Within r2SCAN meta-GGA, cubic perovskite KPaO<sub>3</sub> is found to have a volume of 16.5 Å^3/atom.
orthorhombic Hf<sub>3</sub>Bi<sub>2</sub>Sb [#63] was studied in optB86b-vdW, where its volume equals 23.7 Å^3/atom.
orthorhombic Sr<sub>2</sub>GdCu<sub>3</sub>O<sub>7</sub> [#47] was studied in r²SCAN+U, where its volume equals 12.7 Å^3/atom.
cubic V<sub>3</sub>Fe [#225] was studied in r2SCAN meta-GGA, where its volume equals 12.6 Å^3/atom.